First-principles data

PBEsol+D3 run on SnZnTe2, sheet, two layers, parallel, Te over Zn finished: calculated min. direct gap = 0.800 eV
LDA+SOC run on gallium monoselenide, ultrathin sheet, double layer, 180° relative rotation, Se facing a hollow of the other layer finished: calculated min. direct gap = 1.292 eV
HSE06 run on indium(II) telluride, ultrathin sheet, bilayer, 180° twist, Te on top of Te finished: calculated min. direct gap = 1.887 eV
HSE06 run on Bi2 Se1 Te2, ultrathin sheet finished: calculated min. direct gap = 1.722 eV
GGA-PBE run on tungsten(IV) sulfide, ultrathin sheet, bilayer, 0° twist, S atop S finished: calculated min. direct gap = 1.963 eV
LDA run on stannic sulfide, ultrathin sheet, bilayer, 0° twist, S atop S finished: calculated min. direct gap = 1.566 eV
PBE+D3(BJ) run on BiSbSeTe2, sheet, two layers, parallel, Te over Se finished: calculated min. direct gap = 0.496 eV
PBE+D3 run on Se2 Sn1 Zn1, ultrathin sheet, bilayer, parallel stacking, Se above a hollow site finished: calculated min. direct gap = 0.759 eV
PBE+D3(BJ) run on Mo1 Se1 Te1, ultrathin sheet, bilayer, 180° twist, Se on top of Mo finished: calculated min. direct gap = 0.861 eV
r²SCAN run on moly disulfide, ultrathin sheet, parallel bilayer, S-on-Mo stacking finished: calculated min. direct gap = 1.815 eV
GGA-PBE run on dithallium oxide, ultrathin sheet, bilayer, 0° twist, Tl atop Tl finished: calculated min. direct gap = 0.621 eV
PBE+D3 run on AsSbSe2Te, sheet, two layers, turned 180°, Se over Te (remark: doubtful) finished: calculated min. direct gap = 0.553 eV
PBE+D3(BJ) run on Al1 Cd1 In1 S4, ultrathin sheet, bilayer, 180° twist, S on top of S finished: calculated min. direct gap = 0.889 eV
PBE+D3(BJ) run on S1 Se1 W1, ultrathin sheet, bilayer, 180° twist, Se on top of S finished: calculated min. direct gap = 1.147 eV
HSE06 run on Se1 Te2 Y2, ultrathin sheet, bilayer, 180° twist, Te on top of Y finished: calculated min. direct gap = 1.983 eV
rev-vdW-DF2 run on germanium(II) selenide, ultrathin sheet, parallel bilayer, Ge-on-Se stacking finished: calculated min. direct gap = 1.853 eV
HSE06 run on germanium carbide, ultrathin sheet finished: calculated min. direct gap = 2.908 eV
GLLB-SC run on Ga1 In1 Se2, ultrathin sheet finished: calculated min. direct gap = 2.765 eV
HSE06@PBE run on molybdenum(IV) telluride, ultrathin sheet, double layer, 180° relative rotation, Te facing a hollow of the other layer (remark: doubtful: the step to a band edge, which was taken from another method's bands, may not hold here) finished: calculated min. direct gap = 1.604 eV
PW91 run on WSe2, sheet, two layers, turned 180°, Se over Se finished: calculated min. direct gap = 1.639 eV
LDA run on bismuth sulphide, ultrathin sheet finished: calculated min. direct gap = 1.363 eV
HSE06@PBE run on Ga2 Se1 Te1, ultrathin sheet, parallel bilayer, Te-on-Ga stacking finished: calculated min. direct gap = 1.617 eV
GGA-PBEsol run on molybdenum(IV) selenide, ultrathin sheet, double layer, 180° relative rotation, Se facing a hollow of the other layer finished: calculated min. direct gap = 1.489 eV
SCAN run on Sb2 Se2 Te1, ultrathin sheet, bilayer, 180° twist, Se on top of Te finished: calculated min. direct gap = 0.695 eV